DFT results

Q: What does r²SCAN+rVV10 give for the reaction GeH4(g) → GeH3* + H* (dissociative adsorption; GeH3 goes to the Ge atom and H to the Si atom) at the two atoms of one dimer (bare Si and bare Ge) on clean (001) surface of silicon with 2×1 periodicity (2.36 nm² simulation cell) (remark: this method missed its lab check on barriers)?
A: The activation barrier (from the adsorbed state) is 0.45 eV, the transition-state energy (relative to the separated reactants) is -0.09 eV, the reverse barrier is 2.01 eV and the overall barrier (largest rise from any state to a later one) is 0.45 eV.

Q: What does r²SCAN+rVV10 give for the reaction HfI4 → HfI3* + I* on a-Al2O3 (7.2 OH/nm²) (1.11 nm² periodic slab model) (remark: this method missed its lab check on barriers; includes a surface proton's move; one patch of a glass that a learned potential made; other bonds change too; the slab has a lower form)?
A: The activation barrier (from the adsorbed state) is 0.30 eV.

Task: estimate the rev-vdW-DF2//r²SCAN+rVV10 result for the etch step (*O)3Si(OCH3) + HCl(g) → (*O)3SiCl + CH3OH(g) (HCl replacing OCH3) on α-cristobalite SiO2(101) slab terminated by 4.9 single Si–OH groups per nm² of surface (lateral cell size: 1.63 nm²) (remark: r2SCAN+rVV10 missed its lab check on barriers).
Answer: activation barrier (from the adsorbed state) 1.17 eV, transition-state energy (relative to the separated reactants) 0.72 eV and reverse barrier (from the adsorbed products) 0.77 eV

Task: estimate the ωB97M-V//r²SCAN+rVV10 result for the reaction O-H* + RuCpEt(CO)2 → O-RuEt(CO)2* + CpH (RuCpEt(CO)2 = dicarbonyl(cyclopentadienyl)(ethyl)ruthenium) on beta-Si3N4 (0001) with 6.0 OH and 6.0 NH groups per nm² (1.50 nm² periodic slab model) (remark: r2SCAN+rVV10 missed its lab check on barriers; the slab has a lower form).
Answer: activation barrier (from the adsorbed state) 1.95 eV and transition-state energy (relative to the separated reactants) 1.20 eV

Q: What does RPBE//r²SCAN+rVV10 give for the reaction SiH2Cl2(g) → SiH2Cl* + Cl* (dissociative adsorption; SiH2Cl goes to the Si rest atom and Cl to the Si adatom) at an adatom and the nearest rest atom (bare Si and bare Si) on clean adatom-covered Si(111)-(2×2) surface (1.54 nm² simulation cell) (remark: r2SCAN+rVV10 missed its lab check on barriers)?
A: The activation barrier (from the adsorbed state) is 0.46 eV, the transition-state energy (relative to the separated reactants) is 0.64 eV, the reverse barrier is 2.03 eV and the overall barrier (largest rise from any state to a later one) is 0.64 eV.

Task: estimate the r²SCAN+rVV10 result for the reaction CF3C2H4SH → C3H4F3S* + H* (by S-H scission) on amorphous HfO2 with 6.7 OH per nm² (1.19 nm² cell) (remark: this method missed its lab check on barriers; one patch of a glass that a learned potential made).
Answer: activation barrier (from the adsorbed state) 0.14 eV and transition-state energy (relative to the separated reactants) -1.04 eV

Q: What does r²SCAN on r²SCAN+rVV10 geometries give for the reaction P-O + NH3 → P-NH2 + H-O of one molecule with one P-O bond in P-doped silica glass (PSG, atomic P/Si = 1/8, Si32P4O74 supercell) (single reaction site chosen for low E_product, 1.58 Å bond, first shell of attacked P: 4 O, of leaving O: 1 P and 1 Si, θ(P–O–Si) = 147°) (remark: barely checked against measurements; the glass is a bond-switching model; other bonds change too; probably about 0.2 eV too low, to judge by coupled cluster on molecules; the highest of 2 saddles; the H passes by way of another atom; includes the molecule's move from another atom, where it may react more easily; a higher saddle may lie on the way)?
A: The activation barrier (from the molecule's lowest state beside the bond) is 1.63 eV.